{"compound": "wurtzite GaN", "space_group": "P63mc", "system": "Al on Ga's site next to Zn on Ga's site, charge 0, spin 1/2, about C1 symmetry, nucleus: Ga with 4 N at 1.93 to 1.96 Å, 1.95 Å from the atom with the most spin, the highest in isotropic coupling's size of 3 such", "method": "DFT-HSE06", "remark": "the isotropic part lacks core polarization", "⁶⁹Ga isotropic hyperfine coupling [MHz]": -89.9, "b(⁶⁹Ga) (axial hf term, A∥ = a + 2b) [MHz]": 1.50}